compound & theory & remark & result \\
\hline
TiN(100) on GaS(0001) & r²SCAN+rVV10 & this method failed a lab check: work of separation & work of separation 0.647 J/m² \\
BaTe(100) covered by Cr₂O₃(101̄1) & r²SCAN+rVV10 with HSE06 band edges & - & valence offset (film less substrate) -1.72 eV; conduction offset (film less substrate) 0.785 eV \\
Pd(110) on WO₃(001), coincidence cell 2 & r²SCAN+rVV10 & - & shortest distance across 2.15 Å; interface dipole -1.54 eV \\
cubic SrZrO₃(100) on Sr₂TiO₄(001) & r²SCAN+rVV10 & - & work of separation 1.33 J/m²; shortest distance across 2.19 Å; interface dipole 1.66 eV \\